Calculations on Ni2Ga3Bi2 (R-3m) with GGA-PBE yield a net magnetic moment of 0.00 μB/atom.
With r²SCAN, we obtain for ZrSr2GeO6 (R32) a net magnetic moment of 0.00 μB/atom.
Calculations on RuSeS (P213) with r2SCAN+rVV10 yield a net magnetic moment of 0.00 μB/atom.
With r2SCAN+D4, we obtain for AlI2Br (C2/m) a net magnetic moment of 0.00 μB/atom.
With r2SCAN+rVV10, we obtain for AlRb3O3 (C2/m) a net magnetic moment of 0.00 μB/atom.
With r2SCAN+rVV10, we obtain for Cs2WO4 (C2) a net magnetic moment of 0.00 μB/atom.
Calculations on In3AuPt2Sc3 (P-62m) with r²SCAN yield a net magnetic moment of 0.00 μB/atom.
Calculations on ZnCuCsS2 (Cmme) with r²SCAN yield a net magnetic moment of 0.00 μB/atom.
Calculations on Au2Nb3 (I4/mmm) with r²SCAN yield a net magnetic moment of 0.00 μB/atom.
With DFT-LDA, we obtain for GaKRb2F6 (Fm-3m) a net magnetic moment of 0.00 μB/atom.
Calculations on La2NaCsO4 (Pmc21) with r2SCAN+rVV10 yield a net magnetic moment of 0.00 μB/atom.
Calculations on Sn3PdRb (P63/mmc) with r2SCAN+rVV10 yield a net magnetic moment of 0.00 μB/atom.